Formula & Method & Remark & Further energy gain over its best ordinary site (at a site where it displaces an atom of the sheet, at coarser settings) [eV] \\
\hline
one Se atom on suspended single-layer hexagonal BN containing a one-ring (six-atom) vacancy with 6 edge atoms each passivated by a single H & r2SCAN+rVV10 & not checked against measurements & 1.83 \\